When the initial uptake of tricarbonyl(trimethylenemethane)ruthenium after the inhibitor butanethiol (100 Pa; a layer with a one-molecule gap in each cell wherever it stays) on Cu₂O(100) model of Cu native oxide with 5.6 bridging OH nm⁻² compared with amorphous SiO₂ with 4.1 OH nm⁻² (p_precursor = 10 Pa) is calculated with transition-state theory on HSE06-D3(BJ)//r²SCAN+rVV10 (no better than guessing on published processes) (remark: r2SCAN+rVV10 missed its lab check on sticking probabilities; first steps on ideal surfaces, not a film's selectivity; one patch of a glass that a learned potential made; the reference surface relaxed to a lower form; the slab has a lower form; this approach missed its lab check on selectivity; uptake on oxidised Cu may be too low), the log10(rate on oxidised Cu / rate on SiO₂) at 150 °C is -42.3.